Simulation summary

LiAc3Co2O9 [P-3m1] / r2SCAN+U / calculated band-gap energy 1.22 eV
SrCaZnF₆ [P3̄1c] / r2SCAN+SOC / spin splitting ΔEVB 0.00 meV / k-linear spin-splitting coefficient of the valence band 0.00 eV Å / spin splitting ΔCB 0.00 meV / conduction band spin splitting parameter αc 0.00 eV Å
CaPu2Br6 [C2/m] / r2SCAN+rVV10 / me* at 6° from c 0.41 m0 / electron effective mass along b 0.56 m0 / me* at 6° from the (100) plane normal 2.5 m0
Ba₃Ca₃Cr₂N₈ [P2₁2₁2₁] / DFT-r2SCAN / per-atom electron population of the occupied Ba(5p) states 5.9 / occupied Ba 5p band center relative to the valence band maximum -11.80 eV / per-atom electron population of the occupied Cr(3d) states 4.4 / occupied Cr 3d band center relative to the valence band maximum -3.08 eV / per-atom electron population of the occupied N(2p) states 4.4 / occupied N 2p band center relative to the valence band maximum -1.84 eV